DFT results

Rb6O2Se (space group P31m), at 300 K | r²SCAN+rVV10 | frequency below which phonons contribute 50% of κL in 100 nm grains 28 cm-1 | frequency below which phonons contribute 90% of κL in 100 nm grains 85 cm-1
NaSr3BiO6 (space group R-3c), for T = 300 K | r2SCAN | frequency below which phonons contribute 50% of κL in 100 nm grains 64 cm-1 | frequency below which phonons contribute 90% of κL in 100 nm grains 165 cm-1
CoGaRhO4 (space group P4122), for T = 300 K | r²SCAN+U | frequency below which phonons contribute 50% of κL in 100 nm grains 93 cm-1 | frequency below which phonons contribute 90% of κL in 100 nm grains 196 cm-1
CuCrHfS4 (space group Imma), for T = 300 K | r2SCAN | frequency below which phonons contribute 50% of κL in 100 nm grains 54 cm-1 | frequency below which phonons contribute 90% of κL in 100 nm grains 183 cm-1
SrPdTeO6 (space group P312), for T = 600 K | r2SCAN | frequency below which phonons contribute 50% of κL in 100 nm grains 85 cm-1 | frequency below which phonons contribute 90% of κL in 100 nm grains 278 cm-1
Eu2BN2Br (space group R-3m), for T = 300 K | r2SCAN | frequency below which phonons contribute 50% of κL in 100 nm grains 62 cm-1 | frequency below which phonons contribute 90% of κL in 100 nm grains 95 cm-1
CsTmZnSe3 (space group Cmcm), at 300 K | r²SCAN+rVV10 | frequency below which phonons contribute 50% of κL in 100 nm grains 46 cm-1 | frequency below which phonons contribute 90% of κL in 100 nm grains 135 cm-1
Ca3ZnMnO6 (space group R-3c), at 300 K | r²SCAN+U | frequency below which phonons contribute 50% of κL in 100 nm grains 95 cm-1 | frequency below which phonons contribute 90% of κL in 100 nm grains 321 cm-1
LiSr2CoN2 (space group P42/mnm), for T = 300 K | r2SCAN | frequency below which phonons contribute 50% of κL in 100 nm grains 83 cm-1 | frequency below which phonons contribute 90% of κL in 100 nm grains 150 cm-1
AgAlGe2O6 (space group C2/c), at 300 K | r2SCAN | frequency below which phonons contribute 50% of κL in 100 nm grains 106 cm-1 | frequency below which phonons contribute 90% of κL in 100 nm grains 321 cm-1
Zr2FeNiSb2 (space group I-42d), for T = 600 K | r2SCAN | frequency below which phonons contribute 50% of κL in 100 nm grains 107 cm-1 | frequency below which phonons contribute 90% of κL in 100 nm grains 174 cm-1
BaPtV2O8 (space group P-3), for T = 300 K | r2SCAN | frequency below which phonons contribute 50% of κL in 100 nm grains 61 cm-1 | frequency below which phonons contribute 90% of κL in 100 nm grains 345 cm-1